Computed values

## WMo3N4 in P-6m2, No. 187, strained +1.12% in shear between [11-20] and [1-100]
DFT-PBE results
near-Fermi-level density of states (DOS, window half-width ≈ 0.2 eV): 0.369 states/eV per atom
strain energy per atom: 0.816 meV atom⁻¹
stress in shear: 2.305 GPa